First-principles data

Task: estimate the vdW-DF-cx result for the (010) surface of Cs2NaVO4 [P21/m] (6.1 Å film).
Answer: ionization energy 4.33 eV

Task: estimate the SG4 result for the (100) surface of RbLiWO4 [I-4] (11.5 Å film).
Answer: ionization energy 6.38 eV